Calculated properties

* amorphous In-Zn oxide (In:Zn = 1:3), Zn atom (bonded to 3 O; to 4 O without the defect; 2.20 Å from the defect) at an O vacancy with one H 2.2 Å away (charge -1; as H on metal; the missing O was bonded to 1 In and 3 Zn; the metals nearest to the vacant site are Zn at 1.6 Å, In at 1.9 Å, Zn at 2.1 Å, Zn at 2.2 Å and Zn at 3.2 Å): LAK on r2SCAN geometries (remark: such values missed their lab check; a learned potential made the glass; the structure isn't a minimum in HSE06; it may ionize in a larger cell; metals trap two of the electrons, and in HSE06 such forms are almost never as stable as charge +1) QCC C_Q for Zn-67 44.8 MHz